orthorhombic (Pca2_1) HfO₂(111) ferroelectric capacitor with Ru(0001) electrodes at zero bias, 6 cation planes thick, hcp Ru strained to fit the film, abrupt single-domain model, polarization counted from cubic fluorite, with 1/2 O added and 1/2 H added for each outermost cation at its top interface, polarized away from the top interface, at the interface that the polarization points away from by r²SCAN+rVV10 (remark: not checked against measurements) → areal density of contacts from the film's H to the electrode's Ru 6.7 per nm², shortest length of contacts from the film's H to the electrode's Ru 1.81 Å, mean length of contacts from the film's H to the electrode's Ru 1.86 Å, areal density of contacts from the film's O to the electrode's Ru 15.6 per nm², shortest length of contacts from the film's O to the electrode's Ru 2.00 Å, mean length of contacts from the film's O to the electrode's Ru 2.13 Å